Computed values

* hafnium vanadium oxide HfVO4 (P21/c, monoclinic), (010) slab, 7.7 Å thick: DFT (r2SCAN) mean distance to the closest neighbouring atom 1.864 Å, geometric slab thickness excluding atomic radii 7.558 Å, shortest interatomic distance 1.699 Å
* zirconium cobalt silicide ZrCoSi (Pnma, orthorhombic), (010) slab, 5.7 Å thick: DFT (r2SCAN) mean distance to the closest neighbouring atom 2.414 Å, geometric slab thickness excluding atomic radii 3.997 Å, shortest interatomic distance 2.300 Å
* technetium phosphide Tc2P3 (C2/m, monoclinic), (100) slab, 10.2 Å thick: DFT (r2SCAN) mean distance to the closest neighbouring atom 2.351 Å, geometric slab thickness excluding atomic radii 8.720 Å, shortest interatomic distance 2.217 Å
* Nb2MoSe6 (C2/m), sheet, 2 layers: r²SCAN+D3(BJ) mean distance to the closest neighbouring atom 2.535 Å, separation of the outermost nuclei along the surface normal 9.975 Å, average interlayer spacing 6.423 Å
* calcium nitride (C2/m, monoclinic), (100) slab, 4.9 Å thick: hybrid DFT (HSE06) mean distance to the closest neighbouring atom 2.340 Å, geometric slab thickness excluding atomic radii 3.901 Å, shortest interatomic distance 2.286 Å
* La3NTeSe (P21/m, monoclinic), (110) slab, 7.6 Å thick: DFT (r2SCAN) mean distance to the closest neighbouring atom 2.635 Å, geometric slab thickness excluding atomic radii 7.038 Å, shortest interatomic distance 2.126 Å
* tantalum niobium carbide TaNb2C2 (R-3m, rhombohedral), (11-20) slab, 7.8 Å thick: DFT (r2SCAN) mean distance to the closest neighbouring atom 2.101 Å, geometric slab thickness excluding atomic radii 6.208 Å, shortest interatomic distance 2.031 Å
* tantalum tin sulfide TaSnS4 (P21/m, monoclinic), free-standing 2D crystal, 1L: r²SCAN+D3(BJ) mean distance to the closest neighbouring atom 2.500 Å, separation of the outermost nuclei along the surface normal 3.126 Å, cell length a 3.511 Å, unit cell dimension b 12.44 Å
* Sc3Ru2IrAl3 intermetallic (P-62m, hexagonal), (10-10) slab, 17.6 Å thick: DFT (r2SCAN) mean distance to the closest neighbouring atom 2.591 Å, geometric slab thickness excluding atomic radii 16.16 Å, shortest interatomic distance 2.475 Å
* ZrPdAg intermetallic (I4mm, tetragonal), (110) slab, 4.9 Å thick: DFT (r2SCAN) mean distance to the closest neighbouring atom 2.673 Å, geometric slab thickness excluding atomic radii 2.604 Å, shortest interatomic distance 2.601 Å
* Cs2RbAsF6 (Fm-3m, cubic), (110) slab, 6.6 Å thick: hybrid DFT (HSE06) mean distance to the closest neighbouring atom 2.316 Å, geometric slab thickness excluding atomic radii 5.700 Å, shortest interatomic distance 1.785 Å
* sodium vanadium fluoride NaVF4 (P21/c, monoclinic), (001) slab, 11.0 Å thick: hybrid DFT (HSE06) mean distance to the closest neighbouring atom 1.953 Å, geometric slab thickness excluding atomic radii 10.13 Å, shortest interatomic distance 1.837 Å
* HgGeSb2 (I-42d, tetragonal), (110) slab, 11.2 Å thick: DFT (r2SCAN) mean distance to the closest neighbouring atom 2.672 Å, geometric slab thickness excluding atomic radii 10.10 Å, shortest interatomic distance 2.567 Å
* double perovskite La2CoPtO6, (010) slab, 11.6 Å thick: DFT-PBEsol mean distance to the closest neighbouring atom 2.034 Å, geometric slab thickness excluding atomic radii 10.64 Å, shortest interatomic distance 1.790 Å
* Ni2AuCuSn4 (P-3m1), (10-10) surface, 7.0 Å film: DFT (r2SCAN) mean distance to the closest neighbouring atom 2.544 Å, geometric slab thickness excluding atomic radii 5.650 Å, shortest interatomic distance 2.476 Å
* HfGeTe, thin (100)-oriented layer, ca. 10 Å thick, outermost germanium exchanged for tin: DFT-PBEsol mean distance to the closest neighbouring atom 2.843 Å, separation of the outermost nuclei along the surface normal 8.212 Å, separation between a replacement atom and the closest atom in the rest of the thin film 2.886 Å
* copper manganese selenide Cu4MnSe4 (I-42m, tetragonal), (001) slab, 22.2 Å thick: DFT (r2SCAN) mean distance to the closest neighbouring atom 2.394 Å, geometric slab thickness excluding atomic radii 21.83 Å, shortest interatomic distance 2.276 Å
* VNi3 intermetallic, thin (10-10)-oriented layer, ca. 8 Å thick, outermost nickel exchanged for cobalt: DFT-PBEsol (remark: doubtful) mean distance to the closest neighbouring atom 2.402 Å, separation of the outermost nuclei along the surface normal 6.874 Å, separation between a replacement atom and the closest atom in the rest of the thin film 2.392 Å
* V2CGe (P63/mmc, hexagonal), (11-20) slab, 5.9 Å thick: DFT (r2SCAN) mean distance to the closest neighbouring atom 2.111 Å, geometric slab thickness excluding atomic radii 4.710 Å, shortest interatomic distance 1.932 Å
* ordered In0.2Ga0.8P0.8As0.2 (Cm, monoclinic), (010) slab, 3.9 Å thick: hybrid DFT (HSE06) mean distance to the closest neighbouring atom 2.324 Å, geometric slab thickness excluding atomic radii 2.919 Å, shortest interatomic distance 2.285 Å
* KBaBi intermetallic (P63/mmc, hexagonal), (11-20) slab, 12.1 Å thick: DFT (r2SCAN) mean distance to the closest neighbouring atom 3.575 Å, geometric slab thickness excluding atomic radii 9.535 Å, shortest interatomic distance 3.418 Å
* Hf2ZnN (R-3m), (11-20) surface, 4.8 Å film: DFT (r2SCAN) mean distance to the closest neighbouring atom 2.292 Å, geometric slab thickness excluding atomic radii 3.396 Å, shortest interatomic distance 2.068 Å
* germania (C2/m, monoclinic), (001) slab, 10.5 Å thick: hybrid DFT (HSE06) mean distance to the closest neighbouring atom 1.852 Å, geometric slab thickness excluding atomic radii 10.84 Å, shortest interatomic distance 1.798 Å
* zinc(II) oxide (Pnma, orthorhombic), (100) slab, 19.8 Å thick: hybrid DFT (HSE06) mean distance to the closest neighbouring atom 1.927 Å, geometric slab thickness excluding atomic radii 17.83 Å, shortest interatomic distance 1.847 Å